Calculated properties

[r2SCAN meta-GGA] β-BiAsO4: EST(h⁺) = 0.18 eV, STH level depth = 1.55 eV
[r2SCAN meta-GGA] Mg3Al2Si3O12 (Ia-3d): EST(h⁺) = 1.09 eV, STH level depth = 3.18 eV
[r2SCAN meta-GGA] corundum-type Mg4Ta2O9: EST(h⁺) = 0.86 eV, STH level depth = 2.26 eV
[r2SCAN+rVV10] GaCl2 (Pnna): EST(h⁺) = 1.04 eV, STH level depth = 2.65 eV
[r2SCAN meta-GGA] orthorhombic Ga1 Hf2 O8 Ta1 (Imm2, No. 44): EST(h⁺) = 0.49 eV, STH level depth = 1.80 eV
[r2SCAN+rVV10] (NH4)2C2O4·H2O (P21212): EST(h⁺) = 1.38 eV, STH level depth = 3.42 eV
[r2SCAN+rVV10] triclinic In2 K8 Na2 O1 S7 (P1, No. 1): EST(h⁺) = 0.58 eV, STH level depth = 1.50 eV
[r2SCAN meta-GGA] rhombohedral Cu1 Lu1 O2 (R-3m, No. 166): EST(h⁺) = 0.03 eV, STH level depth = 0.55 eV
[r2SCAN meta-GGA] orthorhombic B2 Ba1 O4 (Pbcn, No. 60): EST(h⁺) = 0.96 eV, STH level depth = 2.30 eV
[r2SCAN+rVV10] As2SeS2 (P21/c) (remark: no self-trapped carrier was found): EST(h⁺) = 0.00 eV
[r2SCAN meta-GGA] triclinic ordered Zn2In0.5Al2.5S6 (P1, No. 1): EST(h⁺) = 0.78 eV, STH level depth = 1.86 eV
[r2SCAN meta-GGA] Pb4B6O13 (I-43m): EST(h⁺) = 0.93 eV, STH level depth = 1.97 eV